We ran r2SCAN+rVV10 on SrLi2SiTe4 (I-42m) and found that its ΔE_f is -0.99 eV atom⁻¹.